Computed values

| compound | symmetry | case | functional | ionization energy [eV] |
|---|---|---|---|---|
| Ag2ZnSiSe4 | Pc | (010) surface | r²SCAN | 5.87 |